Computed values

- monoclinic V5Pd7 (C2/m), neutral vacancy on the vanadium sublattice (v_V) (next to 8 Pd and 4 V), V-rich case, periodic cell with 36 atoms: DFT (PBEsol) formation enthalpy 1.9 eV
- L21 TiCu2Al, Ti-site Ga (Ga_Ti), substituted fraction x = 1/8: r2SCAN+SOC ΔE_sub 1.3 eV